{"formula": "InN3Sc2", "sg": "Immm, No. 71", "case": "(001) biaxial strain, ε = -2.4%", "xc": "PET-OMAD-S (machine-learned potential)", "average volume per atom [Å³/atom]": 11.2}